Simulation summary

BiCa2SrN3 (P21/m, monoclinic); DFT-r2SCAN; formation enthalpy -0.82 eV per atom
breyite (CaSiO3); DFT-r2SCAN; D_calc 3.08 g cm⁻³; E_hull (compound itself excluded from the hull) 14 meV/atom; E_coh per atom 6.32 eV per atom; vs observed: density 2.9 g/cm³ (wollastonite 1A, X-ray density)
SnCu4Te4 (C2/m, monoclinic); DFT-r2SCAN; D_calc 6.64 g cm⁻³; E_hull (compound itself excluded from the hull) 37 meV/atom; E_coh per atom 3.22 eV per atom; D(E_F) 0.46 per eV per atom
V5Nb2O10 (P-1, triclinic); DFT-HSE06; calculated E_g^dir 1.57 eV